First-principles data

compound	space group	case	functional	result
Ga7BP8	Pm	-	PBEsol	theoretical E$_g$^dir 0.918 eV
AlGa	P4/mmm	at p = 8 GPa	rVV10	V/N 15.9 Å³ per atom
HgBa$_2$Ca$_2$Fe$_3$O$_8$	P4/mmm	-	PET-OMat-S (machine-learned potential)	C$_{44}$ 13.60 GPa; Poisson's ratio (Voigt–Reuss–Hill average) 0.292; polycrystalline longitudinal elastic wave velocity v$_l$ 4.481 km/s; transverse sound velocity v$_t$ of the polycrystalline aggregate 2.428 km/s; Debye temperature from elastic constants 318.8 K
Ti$_3$NiSi$_4$	Pm	-	RPBE	V/N 14.6 Å³ per atom